First-principles data

Calculations on an As atom (bonded to 2 Ga at 2.52 to 2.56 Å, 1 As at 2.57 Å and 1 In at 2.78 Å; 1.8 Å from the defect's centre; 1.4 Å into the In0.5Ga0.5As from the interface) at an As dangling bond (backed by two Ga and one In) with added F (charge 0; 0.3 Å into the amorphous Al2O3 from the interface) in a stack of Al2O3 on In0.5Ga0.5As(110) with HSE06 ΔSCF (remark: atoms' shifts narrowly missed their lab check; one small model of the interface; the alloy is an ordered stand-in; the passivant doesn't stay bonded at the defect; the defect has rebonded away from its first site) yield an As 3d core-level shift relative to the same atom in the defect-free structure of -0.15 eV.
Calculations on a vacant Ge site near the interface between a pseudomorphic Si0.5Ge0.5 layer and its Si(001) substrate (3.5 Å into the Si0.5Ge0.5 from interface 1) with TASK (remark: one site in one model; shallow levels aren't counted; a nearby site is lower; a lower state of another sort isn't counted) yield a lowest-energy charge state with the Fermi level at the Si0.5Ge0.5 valence band edge of 0.00 e and a most stable defect charge when the Fermi energy is at the bottom of the Si0.5Ge0.5 conduction band of -2 e.
With RPBE on r2SCAN+rVV10 geometries, we obtain for a shorted metal-ferroelectric-metal structure of Pca2_1 HfO2(001) with W(110) as top and bottom electrodes (8 cation planes thick, bcc W strained to fit the film, abrupt single-domain model, polarization counted from cubic fluorite, with 1/2 O added for each outermost cation at its top interface, polarized toward the top interface) (remark: not checked against measurements) an electric field across the film thickness (negative when opposing the polarisation) of 1.7 MV/cm.
With LDA on r2SCAN+rVV10 geometries, we obtain for an unsupported 6-cation-layer slab model of the rutile (P42/mnm) TiO2 (110) surface (2×1 cell, bare, doped with 1 Y for Ti and 1 interstitial H per 38 Å² cell, dopants in the outermost cation layer) (remark: not checked against measurements) a solution energy (taking up bixbyite Y2O3 and H2O and giving off rutile TiO2) of -0.298 eV per Y and a dopant-induced shift in the vacuum-level step ΔE_vac (dopant side minus far side) of -1.21 eV.
Calculations on a Si DB backed by three O atoms near the Si0.5Ge0.5(001)/SiO2 interface, Si0.5Ge0.5 strained to Si (3.6 Å into the amorphous SiO2 from interface 2, total charge 0, reaction: Si-H + HF → Si-F + H2) with HSE (remark: one path at one site in one model; not checked against measurements) yield a reverse activation energy of 2.68 eV.
With one-shot HSE06 on r2SCAN+rVV10 orbitals and geometries, we obtain for an isolated slab with 6 metal-atom layers built from bulk ferroelectric Pca21 Hf0.5Zr0.5O2 in the (001) orientation (polar axis c, Hf and Zr in alternate planes, 1×2 cell, with 2 × (OH⁻ added on the positive face and H⁺ added on the negative face), doped with 1 Ca for Hf and 1 O vacancy per 53 Å² cell, dopants in the middle layers) (remark: not checked against measurements; includes a rearrangement of a face) a ΔE_sol per Ca, B1 CaO → m-HfO2 of -0.197 eV per Ca.
Calculations on an O atom (bonded to 2 In, 1 Ga and 1 Zn; to 2 In and 1 Ga without the defect; 3.91 Å from the defect) at interstitial H (charge -1; as a hydroxyl; nearest metals Zn at 2.4 Å, Ga at 2.6 Å, In at 2.7 Å, In at 2.8 Å and Ga at 3.0 Å) in amorphous In-Ga-Zn oxide (In:Ga:Zn = 2:3:1) with r²SCAN (remark: not checked against measurements; a learned potential made the glass; it may ionize in a larger cell; metals trap two of the electrons, and in HSE06 such forms are almost never as stable as charge +1; without the cell's charged background, about 0.2 eV higher per unit of positive charge; with the core hole its sign may differ) yield an O 1s XPS binding energy shift (initial-state approximation) referenced to the mean of all O sites in the defect-free film of 0.37 eV and a ΔEB(O 1s, initial state) with respect to the same site in the defect-free cell of 0.32 eV.
Calculations on the etch step Cl2(g) → Cl (on a further Si and a further Si) + Cl (on the site's own Si), with the surface's Si-Si parted (the first reaction of Cl2 near the Si-Si back bond of (*Si)2SiF2; once the site has reacted with 1 F2) on F-Si(100) surface (2×1, 1 F on each dimer atom) (1.18 nm² cell) with r2SCAN+rVV10 yield a ZPE correction to the activation energy from the adsorbed state of 0.00 eV, a ZPE(TS) − ZPE(separated reactants) of 0.01 eV, a ΔZPE for reactant adsorption of 0.02 eV and a zero-point vibrational energy (ZPVE) contribution to the reaction energy from isolated reactants to product of 0.02 eV.
Calculations on the Σ9 (114) twin boundary in B20 CoSi with PBEsol + Landauer transport (remark: the same calculation in r2SCAN missed its lab check on pure metals' clean boundaries; sensitive to the cell, as the crystal has few channels; its magnetic state is unsure) yield an AR_↑ of 54.6 fΩ m² and a spin-down areal resistance of 54.6 fΩ m².
Calculations on the reaction SiH3CH3* → SiH2CH3* + H* on Si-terminated C54-TiSi2(111) precovered with 10.3 CH3 per nm² (1.36 nm² cell) with optB88-vdW//rev-vdW-DF2 (remark: the same calculation in rev-vdW-DF2 missed its lab check on clean surfaces' barriers; the layer has a lower arrangement that the search missed; the barrier may be too high, as the path starts above the reactants' lowest state; the surface itself rearranges; counts from the reactant's rearranged layer; may include a further rebuilding of the surface; it binds differently on the clean surface; the clean surface's value is doubtful) yield a coverage-induced shift of the transition-state energy from its clean-surface value, both relative to the gas phase of 2.42 eV.
With r2SCAN+rVV10, we obtain for wurtzite AlN with Y on 16.7% of the cation sites, with the dopants confined to every second basal plane (stress-free, Al40Y8N48 cell, uniform polarization reversal through the layered hexagonal structure) (remark: not checked against measurements) an activation barrier for ferroelectric switching of 263.2 meV per formula unit and a ΔE between final and initial polarization states, E_final − E_initial, with dopants kept on their original sites of -0.1 meV per formula unit.
With rev-vdW-DF2, we obtain for SiH2I2 adsorbed on Ni/Si-terminated NiSi(111) precovered with 5.2 I per nm² (1.16 nm² cell) (remark: this method missed its lab check on clean surfaces; it may split as it lands; an adsorbed state may be short-lived; it binds differently on the clean surface) a coverage-induced change in adsorption energy from the clean surface (positive if weaker) of 0.26 eV.
With rev-vdW-DF2//r2SCAN+rVV10, we obtain for the ligand transfer F* + SiCl2(CH3)2 → Cl* + SiFCl(CH3)2, which hands Cl to a top Ga atom (originally bonded to 3 F and 2 O) on fluorinated (010)-oriented beta-phase Ga2O3, fluorine areal density 11.6×10¹⁴ cm⁻² (1.37 nm² cell) (remark: not checked against measurements; the surface is metastable, as it has a lower form) an adsorption energy before reaction (negative if bound) of -0.74 eV and a reaction energy from the separated reactants to the adsorbed products, before desorption of -0.98 eV.
With HSE06 on r2SCAN geometries, we obtain for a Ga atom (bonded to 5 O at 1.84 to 2.18 Å) in a-InGaO (In:Ga = 1:5) (defect-free, quenched sample 8) (remark: such values missed their lab check; a learned potential made the glass; the sign means little, as η is near 1) a ⁷¹Ga quadrupolar coupling constant C_Q of -17.5 MHz.
With HSE, we obtain for Cr on Zr's site in HfZrO4 (Cmmm) (with the pure elements as reservoirs) (remark: a hybrid suits this metal reservoir poorly; not checked against measurements) a defect formation energy ΔHD,q (q = -2, EF = EV) of 11.79 eV.
With optB88-vdW//rev-vdW-DF2, we obtain for the conversion of adsorbed CH3CH2I to adsorbed C2H5 plus adsorbed iodine on Ir(111) covered beforehand by 1.9 hfac per nm² (1.61 nm² cell, hfac: hexafluoroacetylacetonate) (remark: not checked against measurements) a ΔrE for separately adsorbed species of -1.04 eV.